CsRb2Ir3S6 (cesium rubidium iridium sulfide) [Cm], -2% (001) biaxial strain
functional: PBEsol
V/N: 20.5 Å^3/atom

In6Al2Sb5As3 [Cm]
functional: r2SCAN
density: 5.274 g/cm3
⟨d_NN⟩: 2.651 Å
length of lattice vector a: 14.68 Å
unit-cell edge length b: 4.454 Å
lattice parameter c: 15.41 Å
∠(a, c) of the conventional cell: 99.85 °